PBEsol+DMFT gives MgMoSe4 in #15 a calculated electronic band gap of 0.00 eV.